PBEsol on r2SCAN+rVV10 geometries run on a shorted capacitor of tetragonal (P4mm) PbTiO3 (001) between VN(001) electrodes, 16 cation planes thick, ending in TiO2 below and PbO above, rock-salt VN strained to fit the film, abrupt single-domain model (remark: not checked against measurements; the electrode is strained by up to 5.3%; sensitive to spin; carriers spilled into the film in r2SCAN+rVV10, so barriers and fields reflect a pinned band edge, not the interface; electrons in the film probably pin an interface's barrier; sensitive to the k-mesh; such voltages were far off in lab checks, mostly with the wrong sign) finished: built-in voltage (top electron barrier minus bottom, at zero displacement field) = -0.03 V
PBEsol on r2SCAN+rVV10 geometries run on a shorted capacitor of polar (Pca21) Hf0.5Zr0.5O2 (001) between W(110) electrodes, 8 cation planes thick, ordered alloy, bcc W strained to fit the film, abrupt single-domain model, polarization counted from cubic fluorite, with Ti in place of all the outermost cations at its top interface (remark: not checked against measurements; such voltages were far off in lab checks, mostly with the wrong sign) finished: built-in voltage (top electron barrier minus bottom, at zero displacement field) = 0.14 V